DFT results

We ran DFT-HSE06 on a freestanding sheet of Cl1 Sc1 Te1 and found that its ionization potential is 7.54 eV.
When orthorhombic Rb₂CuCl₄ (rubidium copper chloride) (Cmce) (-1% isotropic strain within the (001) plane) is calculated with vdW-DF-cx, the net magnetic moment is 0.13 μB per atom.
We ran r²SCAN+D3(BJ) on WReS4 (P21/m) (at 1 GPa) and found that its volume is 17.9 Å³ per atom.
We ran DFT-PBE on monoclinic Ge1 N4 Si1 Zn2 (Pc) and found that its mean electron effective mass is 0.25 electron masses.
When trigonal CsAu₃Se₂ (cesium gold selenide) (P3̄m1) is calculated with DFT-PBE, the calculated band gap is 2.23 eV.
When monoclinic Al1 As1 In7 N7 (Pm) is calculated with PET-OMat-S (machine-learned potential), the volume is 16.7 Å³ per atom.
When zinc-blende HgSe (F-43m) is calculated with DFT (LDA), the mean distance to the nearest neighbour is 2.629 Å, the lattice constant a is 6.072 Å and the mean distance from the Se site to its 4 nearest neighbours is 2.629 Å. Experiment gives it a = 6.07 Å (zinc blende, 300 K).
When trigonal VS₂ (vanadium sulfide) (P3̄m1) is calculated with vdW-DF-C09, the volume is 16.3 Å³ per atom.